DFT (r2SCAN) run on La₉BiP₆S₂ (No. 10) finished: computed VBM–CBM gap = 0.00 eV
the Bethe-Salpeter equation (on r²SCAN's bands) run on tin(II) sulfate (No. 2) finished: Bethe-Salpeter binding energy E_b of the first singlet exciton = 0.500 eV, ΔE_ST = 593.2 meV, oscillator strength of the first bright exciton along its strongest polarization direction = 8.6 per nm³, total oscillator strength per unit volume of the lowest-energy bright exciton = 2.87 per nm³, energy of the first non-dark singlet exciton relative to the lowest singlet = 78 meV, splitting between the lowest singlet and the lowest bright exciton = 78 meV
DFT (r2SCAN) run on palladium boride (Pd₅B) (No. 14) finished: modulus of elasticity in shear = 44 GPa, Young's modulus E = 121 GPa
DFT (r2SCAN) run on Y₃CO (No. 12) finished: modulus of elasticity in shear = 66 GPa, Young's modulus E = 161 GPa